DFT results

Compound; Space group; Functional; Result
As2Se; P-3m1; r²SCAN+rVV10; "C11 125 GPa; C12 37.8 GPa; C13 26.3 GPa; C33 29.0 GPa; C44 23.0 GPa; C14 -13.5 GPa"
Ca2Ga2Se2S3; P-3m1; r²SCAN+rVV10; "C11 90.1 GPa; C12 32.6 GPa; C13 17.5 GPa; C33 54.2 GPa; C44 14.5 GPa; C14 -0.8 GPa"
CoGeTa; Pnma, orthorhombic; DFT-r2SCAN; "C11 364 GPa; C12 173 GPa; C13 148 GPa; C22 336 GPa; C23 185 GPa; C33 385 GPa"
MnNi4Y; F-43m, cubic; DFT-r2SCAN; "C11 214 GPa; C12 113 GPa; C44 66.3 GPa"
C16H12CoO6; P21/c; r²SCAN+rVV10; C46 9.3 GPa
FeGe3Sc3; C2/m, monoclinic; DFT-r2SCAN; "C11 186 GPa; C12 59.8 GPa; C13 40.9 GPa; C22 179 GPa; C23 68.2 GPa; C33 194 GPa"
Ag3AuSc4; P4/mmm, tetragonal; DFT-r2SCAN; "C11 126 GPa; C12 79.6 GPa; C13 79.9 GPa; C33 123 GPa; C44 49.7 GPa; C66 49.4 GPa"
Ag3STe; P-1, triclinic; DFT-r2SCAN; "C24 -1.3 GPa; C25 -2.3 GPa; C26 8.7 GPa; C34 -0.9 GPa; C35 -3.2 GPa; C36 6.7 GPa"
Mn4O9Ta2; Cc, monoclinic; r²SCAN+U; "C11 215 GPa; C12 117 GPa; C13 108 GPa; C22 275 GPa; C23 132 GPa; C33 283 GPa"
Mn6O7F5; Cm; r²SCAN+U; C46 34.2 GPa
Mn2Pd3Sn; C2/m, monoclinic; DFT-r2SCAN; "C11 226 GPa; C12 114 GPa; C13 93.7 GPa; C22 199 GPa; C23 96.9 GPa; C33 218 GPa"
Ir3NiO6; P2/m, monoclinic; r²SCAN+U; C46 5.2 GPa
C2H14N6O6P2Zn; Fdd2; r²SCAN+rVV10; "C11 30.9 GPa; C12 27.1 GPa; C13 27.0 GPa; C22 43.3 GPa; C23 26.9 GPa; C33 53.2 GPa"
ordered Mg0.8Cd0.2Te; P3m1, trigonal; r²SCAN+rVV10; "C11 57.5 GPa; C12 32.8 GPa; C13 27.0 GPa; C33 64.1 GPa; C44 11.0 GPa; C14 0.0 GPa"
Gd2O7W2; I4_1/a, tetragonal; r²SCAN+U; C16 -1.9 GPa
CaCr6Ge6; Amm2, orthorhombic; DFT-r2SCAN; "C44 70.8 GPa; C55 89.4 GPa; C66 81.3 GPa"
CaLiSb; Pnma, orthorhombic; DFT-r2SCAN; "C44 39.2 GPa; C55 27.1 GPa; C66 33.7 GPa"
BaGa2Mg3; C2/m, monoclinic; DFT-r2SCAN; "C44 28.6 GPa; C55 29.9 GPa; C66 34.7 GPa; C15 -5.6 GPa; C25 0.5 GPa; C35 5.0 GPa"
BaO; P6_3/m, hexagonal; r²SCAN+rVV10; "C11 42.5 GPa; C12 27.6 GPa; C13 40.8 GPa; C33 61.2 GPa; C44 6.0 GPa"
Cl4Gd2S; C2/c, monoclinic; DFT-r2SCAN; C46 5.8 GPa
BiGe3Te4Y8; R-3m, rhombohedral; r²SCAN+rVV10; "C11 123 GPa; C12 33.1 GPa; C13 43.3 GPa; C33 107 GPa; C44 53.8 GPa; C14 -16.7 GPa"
Cu4Sb; I4/m, tetragonal; DFT-r2SCAN; C16 -6.6 GPa
SnSr2; Pnma, orthorhombic; DFT-r2SCAN; "C11 34.8 GPa; C12 17.8 GPa; C13 14.5 GPa; C22 52.1 GPa; C23 23.0 GPa; C33 52.3 GPa"
V5Ga3; I-4m2; DFT-r2SCAN; "C11 212 GPa; C12 182 GPa; C13 126 GPa; C33 251 GPa; C44 84.2 GPa; C66 167 GPa"